Simulation summary

A Mo interstitial in monoclinic hafnium oxide (charge -3, spin 1/2, about C1 symmetry, nucleus: Hf with 7 O at 2.04 to 2.25 Å, 4.4 Å from the atom with the most spin) was studied in PBEsol on HSE06 geometries (remark: hardly checked against measurements for such a metal; this charge is never the stable one; the orbital term is left out, and may be large; the isotropic part lacks core polarization), where its isotropic hyperfine coupling constant of ¹⁷⁷Hf equals 15.7 MHz and its ¹⁷⁷Hf dipolar HFC A_dip (A∥ = A_iso + 2A_dip) equals 0.90 MHz.
CoCp2 adsorbed on TiN(111), with a full layer of O in the places of the next N (coverage 1.08 per nm², intact) was studied in rev-vdW-DF2 (remark: not checked against measurements; an idealized termination), where its binding energy to the surface (negative if bound) equals -1.64 eV.
La on Si's site in ZrSiO4 in I41/amd was studied in r²SCAN, where its net atomic charge of La from Bader analysis, defect charge state +3 equals 2.09 e, its net atomic charge of La from Bader analysis, defect charge state +1 equals 2.09 e and its net atomic charge of La from Bader analysis, defect charge state -1 equals 2.06 e.
Within LAK on r2SCAN geometries, an O atom (bonded to 2 In and 1 Ga; to 2 In, 1 Ga and 1 Zn without the defect; 2.23 Å from the defect) at an O vacancy holding two H (charge 0; as two H on metals; the missing O was bonded to 2 In, 1 Ga and 1 Zn; nearest metals Zn at 1.9 Å, In at 2.2 Å, Ga at 2.3 Å, In at 2.6 Å and Zn at 3.1 Å) in a-InGaZnO (In:Ga:Zn = 2:1:2) (remark: such values missed their lab check; a learned potential made the glass; includes a lasting rearrangement of the glass) is found to have a C_Q(¹⁷O) of 4.75 MHz.